Computed values

Q: What does r2SCAN give for Ca2LaNbO6 (space group P21/c)?
A: The ρ_calc is 4.847 g/cc, the nearest-neighbor distance averaged over all atoms is 2.099 Å, the unit cell dimension a is 5.654 Å, the b-axis length is 5.999 Å, the c-axis lattice parameter is 9.957 Å and the angle between the a and c axes of the conventional cell is 124.1 degrees.

Task: estimate the r2SCAN result for tetragonal Ti6CoAg (space group I4/mmm, no. 139).
Answer: ρ_calc 5.905 g/cc, nearest-neighbor distance averaged over all atoms 2.726 Å, unit cell dimension a 4.286 Å, c-axis lattice parameter 13.90 Å and average Ag-site bond length (8 nearest neighbors) 2.697 Å

Task: estimate the r2SCAN result for MgHfPtZn (space group P42/mmc).
Answer: ρ_calc 11.31 g/cc and nearest-neighbor distance averaged over all atoms 2.806 Å

As measured, NiAl (B2, Pm-3m) has a density of 5.9 g/cm³.
Q: What does r2SCAN give for orthorhombic NiAl (nickel monoaluminide) (space group Pmmn, no. 59)?
A: The ρ_calc is 5.997 g/cc, the nearest-neighbor distance averaged over all atoms is 2.458 Å, the unit cell dimension a is 2.842 Å, the b-axis length is 12.35 Å, the c-axis lattice parameter is 4.055 Å and the shortest Ni nearest-neighbor distance is 2.446 Å.

Q: What does r2SCAN give for PbCd2S3 (space group C2/c)?
A: The ρ_calc is 6.533 g/cc, the nearest-neighbor distance averaged over all atoms is 2.712 Å, the unit cell dimension a is 6.883 Å, the b-axis length is 12.03 Å, the c-axis lattice parameter is 6.849 Å and the angle between the a and c axes of the conventional cell is 108.7 degrees.

Q: What does HSE06 give for Ca3Bi3As2PS3 (space group Cm)?
A: The ρ_calc is 5.571 g/cc, the nearest-neighbor distance averaged over all atoms is 2.784 Å, the unit cell dimension a is 7.138 Å, the b-axis length is 12.37 Å, the c-axis lattice parameter is 7.316 Å and the angle between the a and c axes of the conventional cell is 109.0 degrees.

Task: estimate the HSE06 result for tetragonal CdCu2I4 (space group I-42m, no. 121).
Answer: ρ_calc 5.171 g/cc, nearest-neighbor distance averaged over all atoms 2.672 Å, unit cell dimension a 6.176 Å, c-axis lattice parameter 12.58 Å and average Cd-site bond length (4 nearest neighbors) 2.820 Å

Task: estimate the r2SCAN result for rhombohedral In4Al3N4Sb3 (space group R3m, no. 160).
Answer: ρ_calc 5.619 g/cc, nearest-neighbor distance averaged over all atoms 2.211 Å, unit cell dimension a 3.559 Å, c-axis lattice parameter 77.70 Å and average N-site bond length (4 nearest neighbors) 2.131 Å

Q: What does r2SCAN give for triclinic HfTa2AlC4 (space group P1, no. 1) (P1 atomic arrangement with 58% mixed pairs)?
A: The ρ_calc is 11.49 g/cc, the nearest-neighbor distance averaged over all atoms is 2.198 Å, the unit cell dimension a is 5.459 Å, the b-axis length is 6.310 Å and the c-axis lattice parameter is 6.318 Å.

Q: What does HSE06 give for trigonal Hf2ZrSiC4 (space group P3m1, no. 156) (P3m1 atomic arrangement with 10% mixed pairs)?
A: The ρ_calc is 7.461 g/cc, the nearest-neighbor distance averaged over all atoms is 2.052 Å, the unit cell dimension a is 3.505 Å and the c-axis lattice parameter is 21.94 Å.

When SnSe2 (trigonal, P-3m1) is measured, the density is 6.01 g/cm³.
Q: What does r2SCAN give for monoclinic SnSe2 (stannic selenide) (space group C2/c, no. 15)?
A: The ρ_calc is 4.635 g/cc, the nearest-neighbor distance averaged over all atoms is 2.538 Å, the unit cell dimension a is 9.956 Å, the b-axis length is 17.99 Å, the c-axis lattice parameter is 10.00 Å and the angle between the a and c axes of the conventional cell is 117.7 degrees.

Q: What does r2SCAN give for monoclinic Al2BNP2 (space group Cm, no. 8)?
A: The ρ_calc is 2.801 g/cc, the nearest-neighbor distance averaged over all atoms is 1.852 Å, the unit cell dimension a is 11.20 Å, the b-axis length is 3.367 Å, the c-axis lattice parameter is 4.867 Å and the angle between the a and c axes of the conventional cell is 114.6 degrees.

Q: What does HSE06 give for K2CdGeSe3S (space group Cmc21)?
A: The ρ_calc is 4.001 g/cc, the nearest-neighbor distance averaged over all atoms is 2.602 Å, the unit cell dimension a is 11.33 Å, the b-axis length is 11.44 Å and the c-axis lattice parameter is 6.812 Å.

Q: What does r2SCAN give for tetragonal Ni7GaAs2 (space group I4/mmm, no. 139)?
A: The ρ_calc is 8.485 g/cc, the nearest-neighbor distance averaged over all atoms is 2.367 Å, the unit cell dimension a is 3.635 Å, the c-axis lattice parameter is 18.68 Å and the average Ga-site bond length (12 nearest neighbors) is 2.523 Å.

Task: estimate the r2SCAN+rVV10 result for rhombohedral PtWS4 (space group R-3m, no. 166).
Answer: ρ_calc 7.271 g/cc, nearest-neighbor distance averaged over all atoms 2.403 Å, unit cell dimension a 3.393 Å, c-axis lattice parameter 34.86 Å and average S-site bond length (3 nearest neighbors) 2.403 Å

Q: What does r2SCAN give for In2BP2As (space group I-4m2)?
A: The ρ_calc is 4.930 g/cc, the nearest-neighbor distance averaged over all atoms is 2.347 Å, the unit cell dimension a is 3.814 Å, the c-axis lattice parameter is 17.47 Å and the average In-site bond length (4 nearest neighbors) is 2.535 Å.

Q: What does PBEsol give for orthorhombic Ag2ZnI4 (silver zinc iodide) (space group Aem2, no. 39)?
A: The ρ_calc is 5.538 g/cc, the nearest-neighbor distance averaged over all atoms is 2.665 Å, the unit cell dimension a is 8.713 Å, the b-axis length is 8.639 Å, the c-axis lattice parameter is 12.57 Å and the average I-site bond length (first coordination sphere) is 2.684 Å.

Task: estimate the r2SCAN result for LiNbIrAl (space group F-43m).
Answer: ρ_calc 9.158 g/cc, nearest-neighbor distance averaged over all atoms 2.658 Å, unit cell dimension a 6.139 Å and average Nb-site bond length (8 nearest neighbors) 2.658 Å

Q: What does r2SCAN give for monoclinic Hg4SSeTe2 (space group C2, no. 5)?
A: The ρ_calc is 7.693 g/cc and the nearest-neighbor distance averaged over all atoms is 2.667 Å.

Q: What does HSE06 give for trigonal HgMg5Se4Te2 (space group P3m1, no. 156)?
A: The ρ_calc is 4.249 g/cc, the nearest-neighbor distance averaged over all atoms is 2.614 Å, the unit cell dimension a is 4.363 Å, the c-axis lattice parameter is 21.17 Å and the average Hg-site bond length (3 nearest neighbors) is 2.680 Å.

Q: What does r2SCAN give for rhombohedral Zr4TaC3N2 (space group R-3m, no. 166)?
A: The ρ_calc is 8.257 g/cc, the nearest-neighbor distance averaged over all atoms is 2.295 Å, the unit cell dimension a is 3.263 Å, the c-axis lattice parameter is 39.91 Å and the average Ta-site bond length (6 nearest neighbors) is 2.267 Å.

In experiments on CO2 (solid, Pa-3), the density is 1.56 g/cm³ (solid).
Q: What does r2SCAN+rVV10 give for tetragonal CO2 (carbon dioxide) (space group P42/mnm, no. 136) (initial structure: P42/mnm)?
A: The ρ_calc is 1.806 g/cc, the nearest-neighbor distance averaged over all atoms is 1.161 Å, the c-axis lattice parameter is 4.604 Å and the shortest C nearest-neighbor distance is 1.161 Å.

Measurements on Cs2LiCrF6 (P-3m1) find a = 6.248, c = 5.106 Å (2L elpasolite, Cs2LiGaF6 type).
Q: What does PBEsol give for trigonal Cs2LiCrF6 (space group P-3m1, no. 164)?
A: The ρ_calc is 4.371 g/cc, the nearest-neighbor distance averaged over all atoms is 2.161 Å, the unit cell dimension a is 6.165 Å, the c-axis lattice parameter is 5.064 Å and the average Cr-site bond length (6 nearest neighbors) is 1.912 Å.

Q: What does r2SCAN give for orthorhombic PbSi5Ge6 (space group C222, no. 21)?
A: The ρ_calc is 4.781 g/cc, the nearest-neighbor distance averaged over all atoms is 2.428 Å, the unit cell dimension a is 5.659 Å, the b-axis length is 16.98 Å, the c-axis lattice parameter is 5.662 Å and the average Pb-site bond length (4 nearest neighbors) is 2.636 Å.